{"compound": "VIrPd2", "space_group": "Ama2", "method": "DFT (r2SCAN)", "DOS at the Fermi level [per eV per atom]": 0.89}